[DFT-r2SCAN] Li2FeO3 in C2/m, no. 12: theoretical density = 3.98 g/cm3, E_compound − E_competing phases = 37 meV atom⁻¹, atomisation energy per atom = 4.59 eV/atom
[r²SCAN+rVV10] TaCBr in Pmmn, no. 59: theoretical density = 7.53 g/cm3, E_compound − E_competing phases = 233 meV atom⁻¹, atomisation energy per atom = 6.41 eV/atom, electronic DOS g(E_F) = 0.00 per eV per atom